BaNiMn3O8 in R-3m, No. 166, temperature: 300 / Boltzmann equation in PET-OMat, on a structure that the potential relaxed and DFT didn't / mean lattice thermal conductivity at 300 K by the Boltzmann equation in a learned potential: 11.22 W/(m K) / lattice thermal conductivity in its best direction at 300 K by the Boltzmann equation in a learned potential: 14.20 W/(m K) / lattice thermal conductivity in its worst direction at 300 K by the Boltzmann equation in a learned potential: 5.27 W/(m K) / ratio of the best direction's lattice thermal conductivity to the worst's at 300 K by the Boltzmann equation in a learned potential: 2.69 / mean lattice thermal conductivity with one isotope of each element at 300 K by the Boltzmann equation in a learned potential: 11.37 W/(m K) / mean width of the phonons, as a share of their frequency, at 300 K by the Boltzmann equation in a learned potential: 0.91 %
Hf2TaSi2 in P4/mbm, No. 127 / r²SCAN / shear modulus: 122 GPa / Young's modulus: 298 GPa
MnZnSb in P2_1/m, No. 11 / r²SCAN / energy of formation: -0.12 eV/atom
luzonite Ga3AlAs4 in P-43m, No. 215 / HSE06 / volume: 22.9 Å³/atom
LuMgAg(20-21) surface in P-62m, No. 189 / r²SCAN / surface energy: 1.12 J/m2
Mg2CdO3 in P-3m1, No. 164 / PBEsol / volume: 10.6 Å³/atom
Bi2InO4F in C2/m, No. 12 / a calculation of effective masses (r2SCAN on HSE06's structure, without spin-orbit coupling) / holes' distance to the next band at their edge: 0.63 eV
Hf3AlC in Cmcm / r²SCAN / net moment: 0.00 μB/atom
Bi2SnTe4 in R-3m, No. 166 / Boltzmann equation in r2SCAN+rVV10 / share of the lattice thermal conductivity that is tunnelling between modes at 300 K by the Boltzmann equation in r2SCAN: 13.22 % / ratio of the best direction's lattice thermal conductivity to the worst's at 300 K by the Boltzmann equation in r2SCAN: 2.43 / lattice thermal conductivity in its worst direction at 300 K by the Boltzmann equation in r2SCAN: 0.60 W/(m K) / mean width of the phonons, as a share of their frequency, at 300 K by the Boltzmann equation in r2SCAN: 3.04 % / mean lattice thermal conductivity at 300 K by the Boltzmann equation in r2SCAN: 1.16 W/(m K)
PbAl2O4 in Ama2 / r2SCAN0 / calculated band gap: 6.32 eV
orthorhombic NaTaO3 in Pnma, (010) surface / r²SCAN / surface energy: 1.16 J/m2
AlSiCN in Pmn2_1, No. 31 / HSE06 / energy of formation: -0.84 eV/atom
TlBa2RuO6 in C2/m / r²SCAN / volume: 14.5 Å³/atom
Na12LiIn6 in R-3, No. 148 / r2SCAN+rVV10, from the optical spectrum / plasma energy of the free electrons: 2.24 eV
chalcopyrite cadmium tin diphosphide in I-42d, No. 122 / HSEsol, of the electrons alone, at long wavelengths / refractive index: 3.133 / birefringence: 0.036; vs lab value: refractive index 3.1 (chalcopyrite, at 1600 nm)
Ca4Ni4Ge3 in Cmcm / r²SCAN / calculated band gap: 0.00 eV
CaPt3Ge in P4mm, No. 99 / r2SCAN+rVV10 / volume: 18.3 Å³/atom
La8Ge5Te in I-4, No. 82 / r²SCAN / volume: 30.0 Å³/atom
Sc6Ni16Ge7 in Fm-3m / r2SCAN+rVV10 / energy of formation: -0.61 eV/atom
Mg2Rh3P in P4_132, No. 213 / r²SCAN / volume: 14.9 Å³/atom
MgHg2Cd2Te5 in I-4m2, No. 119 / r2SCAN+rVV10 / bulk modulus: 42 GPa
ScNi2Al in Fm-3m / PBEsol / density: 5.88 g/cm³ / energy above competing phases: -6 meV/atom / states at Fermi level: 0.56 per eV per atom
YBi3Te6 in R3m, No. 160 / AMSET without the carriers' screening of phonons (r2SCAN's bands fitted to HSE06's, with spin-orbit coupling) / mobility of electrons at 600 K by AMSET: 59 cm²/(V s) / peak power factor with electrons at 600 K by AMSET: 11.2 μW/(cm K²) / Seebeck coefficient with 10¹⁹ electrons per cm³ at 600 K by AMSET: -138 μV/K / peak figure of merit with electrons at 600 K for an assumed lattice: 0.39 / mobility of electrons at 600 K by AMSET along the second-best axis: 76 cm²/(V s) / rate at which polar phonons scatter electrons in the pure crystal at 600 K: 98.8 per ps
SrPtSn in Pnma / r2SCAN+rVV10 / energy of formation: -0.94 eV/atom
Na2PdO2 in Immm, No. 71 / HSE06+D3 / net moment: 0.00 μB/atom
Na2Sr6Ir in Fm-3m / Meep, on r2SCAN / wire-grid extinction ratio at 365 nm: 8.5 dB / wire-grid transmittance at 365 nm: 50 %
Li6CuIn12 in R-3, No. 148 / r2SCAN+rVV10, from the optical spectrum / plasma energy of the free electrons: 4.93 eV
Ce6MgS12 in R-3, No. 148 / r2SCAN+rVV10 (remark: the magnetic order is undecided) / net moment: 0.00 μB/atom
PrNi2Bi2(111) surface in P4/nmm, No. 129, no spin / r2SCAN+rVV10 / surface energy: 0.99 J/m2
HgIn2Se3 in C2/m, No. 12 / HSE06 / calculated band gap: 1.84 eV
HfSiAs in P4/nmm / r²SCAN / density: 8.82 g/cm³ / energy above competing phases: 23 meV/atom / states at Fermi level: 0.30 per eV per atom
Sc3SbTe3 in Pm-3m, No. 221, temperature: 300 / r²SCAN (remark: without scattering by electrons; metallic, and in good metals electrons carry most of the heat; the lattice part leaves out scattering by electrons, so may be too high) / lattice thermal conductivity in its best direction at 300 K by the Boltzmann equation in r2SCAN: 7.29 W/(m K) / mean lattice thermal conductivity with one isotope of each element at 300 K by the Boltzmann equation in r2SCAN: 7.46 W/(m K) / lattice thermal conductivity along a at 300 K by the Boltzmann equation in r2SCAN: 7.29 W/(m K) / lattice thermal conductivity along b at 300 K by the Boltzmann equation in r2SCAN: 7.29 W/(m K) / lattice thermal conductivity along c at 300 K by the Boltzmann equation in r2SCAN: 7.29 W/(m K)